Calculated properties

compound	symmetry	theory	result
Rb<sub>4</sub>Ce<sub>3</sub>SbSe<sub>8</sub>	R-3m, no. 166	r2SCAN+rVV10	formation energy from the elements -1.70 eV atom⁻¹
Fe<sub>2</sub>IrGa intermetallic	F-43m, no. 216	DFT (r2SCAN)	average atomic basin volume of iron from Bader analysis 10.8 Å³; average atomic basin volume of iridium from Bader analysis 19.2 Å³; average atomic basin volume of gallium from Bader analysis 11.2 Å³
MgCo<sub>6</sub>SbAs<sub>3</sub>	P-6m2, no. 187	DFT (r2SCAN)	average partial charge on magnesium by Bader partitioning 1.66 e; average partial charge on cobalt by Bader partitioning 0.05 e; average partial charge on antimony by Bader partitioning -0.02 e; average partial charge on arsenic by Bader partitioning -0.64 e
AgSb4	P21/c	r2SCAN+rVV10	σ<sub>abs</sub>/V for a small spherical nanoparticle in water at λ = 400–700 nm 11 μm²/μm³; σ<sub>abs</sub>/V for a small spherical nanoparticle in water at λ = 700–1350 nm 5.0 μm²/μm³
BaTiTeO6	P-31c	DFT (r2SCAN)	linear pressure coefficient of E<sub>g</sub> 11.6 meV/GPa; calculated band-gap deformation potential dE_g/d ln V -1.04 eV; calculated dE_g^dir/d ln V -0.92 eV; inverse volume compressibility 89.6 GPa
ZrPdPt<sub>4</sub> intermetallic	C2/m, no. 12	DFT (r2SCAN)	Pd quadrupolar coupling constant C<sub>Q</sub> (absolute value) 137 MHz; highest Pd NQR frequency 40.8 MHz
MgCuSn intermetallic	P-62m, no. 189	DFT (r2SCAN)	CIELAB lightness L* 87; CIE 1976 a* coordinate -3; color parameter b* 0.00; CIELAB chroma 3
Pd8Si2P	C2/m	DFT (r2SCAN)	reflectance at a wavelength of 450 nm 49 %; reflectance at a wavelength of 550 nm 54 %; reflectance at a wavelength of 633 nm 53 %; reflectance at a wavelength of 650 nm 53 %
Hf<sub>2</sub>ZrGeO<sub>8</sub>	I-42m, no. 121	DFT (r2SCAN)	Pugh's ductility index (B/G) 5.01; P-wave velocity V<sub>P</sub> 5.86 km/s; speed of sound (transverse waves) 2.33 km/s; average speed of sound 2.64 km/s; Debye temperature 355 K; minimum phonon thermal conductivity 1.2 W/(m·K)
calcium rhodium iridium antimonide (Ca<sub>2</sub>RhIrSb<sub>2</sub>)	Ibam, no. 72	DFT (r2SCAN)	magnetic moment 0.00 μB/atom
cesium potassium iron chloride (CsKFe<sub>2</sub>Cl<sub>8</sub>)	C2/m, no. 12	r2SCAN+U+rVV10	average partial charge on cesium by Bader partitioning 0.90 e; average partial charge on potassium by Bader partitioning 0.89 e; average partial charge on iron by Bader partitioning 1.62 e; average partial charge on chlorine by Bader partitioning -0.63 e
La2Sn3Bi3	Pmmm	r2SCAN+rVV10	ε<sub>2</sub>^inter(0.5 eV) 110; ε<sub>2</sub>^inter(0.75 eV) 68; ε<sub>2</sub>^inter(1 eV) 33; ε<sub>2</sub>^inter(1.25 eV) 21; ε<sub>2</sub>^inter(1.5 eV) 20; ε<sub>2</sub>^inter(2 eV) 22
calcium yttrium telluride (CaY<sub>3</sub>Te<sub>4</sub>)	Cmmm, no. 65	r2SCAN+rVV10	calculated E<sub>gap</sub> with SO coupling 0.00 eV
ZrRuRhZn intermetallic	Pmmm, no. 47	DFT (r2SCAN)	Zn 3d orbital occupancy per atom 9.9; occupied Zn 3d band center relative to the Fermi level -6.82 eV
Mn3Co4Ge	I4/mmm	DFT (r2SCAN)	N(E<sub>F</sub>) 0.63 per eV per atom
Sr4BiSbO	Cmcm	r2SCAN+rVV10	electron effective mass m<sub>n</sub>* (density of states) 0.30 m_e; effective DOS N<sub>c</sub> (T = 300 K) 4.2e+18 cm^-3; energy offset of the second conduction band from the first 0.36 eV; effective hole mass 0.46 m_e; hole density-of-states effective mass 0.70 m_e; N<sub>V</sub> (300 K) 1.5e+19 cm^-3